Computed values

AuInTe2 (R3m) by PET-OMAD-S (machine-learned potential) (remark: without LO-TO splitting) => highest phonon wavenumber at q = 0 (without LO–TO splitting) 177 cm^-1
orthorhombic N3 Nb1 Ti2 (Immm) by MACE-MPA-0 (machine-learned potential) (remark: without LO-TO splitting) => highest phonon wavenumber at q = 0 (without LO–TO splitting) 522 cm^-1
trigonal C1 Ge1 Pb1 Si1 (P3m1) by GGA-PBEsol (remark: without LO-TO splitting) => highest phonon wavenumber at q = 0 (without LO–TO splitting) 690 cm^-1
orthorhombic Ta1 Ti1 W2 (Cmm2) by PET-OMAD-S (machine-learned potential) (remark: without LO-TO splitting) => highest phonon wavenumber at q = 0 (without LO–TO splitting) 215 cm^-1
rhombohedral Cd1 S4 Se1 Zn4 (R3m) by GGA-PBEsol (remark: without LO-TO splitting) => highest phonon wavenumber at q = 0 (without LO–TO splitting) 341 cm^-1
monoclinic Au3 Cu1 Sn4 (C2/m) by PET-MAD-S 1.6 (machine-learned potential) (remark: without LO-TO splitting) => highest phonon wavenumber at q = 0 (without LO–TO splitting) 203 cm^-1
orthorhombic Al1 As1 Ba2 (Amm2) by SevenNet-l3i5 (machine-learned potential) (remark: without LO-TO splitting) => highest phonon wavenumber at q = 0 (without LO–TO splitting) 210 cm^-1
tetragonal ordered Sc0.8In0.2N (I4/m) by PET-OMAD-S (machine-learned potential) (remark: without LO-TO splitting) => highest phonon wavenumber at q = 0 (without LO–TO splitting) 550 cm^-1
trigonal Au1 In1 Pd1 Sn1 (P3m1) by PET-MAD-S 1.6 (machine-learned potential) (remark: without LO-TO splitting) => highest phonon wavenumber at q = 0 (without LO–TO splitting) 184 cm^-1
orthorhombic ordered Sb2S1.5Se1.5 (Pmn21) by SevenNet-0+D3(BJ) (machine-learned potential) (remark: without LO-TO splitting) => highest phonon wavenumber at q = 0 (without LO–TO splitting) 267 cm^-1
WMoN2 (Pnnm) by GGA-PBE (remark: without LO-TO splitting) => highest phonon wavenumber at q = 0 (without LO–TO splitting) 599 cm^-1
monoclinic Ni3 Sb2 Sn2 (C2/m) by PET-OMat-S (machine-learned potential) (remark: without LO-TO splitting) => highest phonon wavenumber at q = 0 (without LO–TO splitting) 234 cm^-1